crystal & system & theory & remark & +6/+4 trap level above the valence band edge of amorphous In2O3 [eV] \\
\hline
C-on-O substitutional defect near the amorphous HfO2/amorphous In2O3 heterointerface & 2.3 Å into the amorphous In2O3 from interface 1 & TASK & one site in one model; one charge is only metastable; includes a wider rearrangement of the stack; an unsure charge correction; the same calculation in HSE06 missed its lab check & 2.83 \\